Computed values

OFR2 gives Ga3PSb2 (P3m1) a formation energy from the elements of -0.21 eV/atom.
r²SCAN gives Ba3SrSn8 (Pmn21) a formation energy from the elements of -0.63 eV/atom.
r2SCAN+rVV10 predicts that AgCuCdGeS4 (I-4) has a formation energy from the elements of -0.52 eV/atom.
r²SCAN predicts that Sb2OSeS (P1) has a formation energy from the elements of -0.66 eV/atom.
PET-OMat-S (machine-learned potential) predicts that TiMo2Al9 (Fmmm) has a formation energy from the elements of -0.34 eV/atom.
LDA predicts that MgWO4 (I41/a) has a formation energy from the elements of -2.71 eV/atom. When MgWO4 (P2/c) is measured, the formation enthalpy is -345.2 kcal/mol (298 K).
r2SCAN+D3(BJ)-ATM predicts that CaCdH2O2F2 (Pm) has a formation energy from the elements of -2.28 eV/atom.
r²SCAN predicts that Rb4GaBr5 (I4) has a formation energy from the elements of -1.78 eV/atom.
r²SCAN gives ordered In0.25Ga0.5Al0.25Sb (R3m) a formation energy from the elements of -0.22 eV/atom.
r²SCAN gives CoPt3 (R-3m) a formation energy from the elements of -0.09 eV/atom.
PBEsol predicts that CsRbKSb (F-43m) has a formation energy from the elements of -0.40 eV/atom.
SCAN gives Cd2Ge2P3Sb (C2) (remark: doubtful: it includes the strain energy of another functional's geometry) a formation energy from the elements of -0.08 eV/atom.
MACE-MPA-0 (machine-learned potential) predicts that PdInSb (P4/nmm) has a formation energy from the elements of -0.36 eV/atom.
PBEsol predicts that HfTaMg2 (P4/mmm) has a formation energy from the elements of 0.33 eV/atom.
LDA gives ZnNiP (P4/nmm) a formation energy from the elements of -0.36 eV/atom.
MS0 gives ZrPtGa2 (Cmcm) a formation energy from the elements of -0.93 eV/atom.
HSE06 gives NaAlO2 (I-42d) a formation energy from the elements of -2.70 eV/atom. In the lab, NaAlO2 (Pna21) shows a formation enthalpy of -1133 kJ/mol, or -2.936 eV/atom (298 K).
rVV10 predicts that Ga2Se2S (Cm) has a formation energy from the elements of -0.54 eV/atom.
PET-OMAD-S+D3(BJ) (machine-learned potential) gives Cd5HgS4Se2 (P3m1) a formation energy from the elements of -0.53 eV/atom.
PBEsol gives RbLi2F3 (Immm) a formation energy from the elements of -2.84 eV/atom.
PET-OMat-S (machine-learned potential) gives Ni9In2Sb (P-3m1) a formation energy from the elements of -0.09 eV/atom.
r²SCAN predicts that SrAlSnH (P3m1) has a formation energy from the elements of -0.55 eV/atom.
PBEsol predicts that Sc2WC2 (C2/c) has a formation energy from the elements of -0.55 eV/atom.
HSE06 predicts that HfNi6Al (P-6m2) has a formation energy from the elements of -0.38 eV/atom.
LDA gives Zr3Pt6Fe2Co (C2/m) (remark: doubtful: it includes the strain energy of another functional's geometry) a formation energy from the elements of -0.77 eV/atom.
SevenNet-l3i5 (machine-learned potential) predicts that LaPtGe2Sn (I4mm) has a formation energy from the elements of -0.70 eV/atom.
r2SCAN+SOC predicts that ordered Sn0.5Ge2.5N4 (F-43m) has a formation energy from the elements of 0.00 eV/atom.
PET-OMat-S (machine-learned potential) gives Mg2TaCu (I4/mmm) a formation energy from the elements of 0.26 eV/atom.
r2SCAN-L gives Al4N2PAs (P3m1) a formation energy from the elements of -0.74 eV/atom.
PET-MAD-S 1.6 (machine-learned potential) predicts that Ga3Al2P2Bi3 (R3m) has a formation energy from the elements of -0.13 eV/atom.
HSE06+D3(BJ) gives LaSc2Br3At6 (Cm) a formation energy from the elements of -1.61 eV/atom.
r²SCAN gives MgCuTe2 (Amm2) a formation energy from the elements of -0.39 eV/atom.